Simulation summary

Formula & Space group & Method & Si–O nearest-neighbor distance [angstrom] & Al–O nearest-neighbor distance [angstrom] & Sc–O nearest-neighbor distance [angstrom] & Ca–O nearest-neighbor distance [angstrom] \\
\hline
CaScAlSiO6 & C2 & DFT (r2SCAN) & 1.61 & 1.72 & 1.99 & 2.33 \\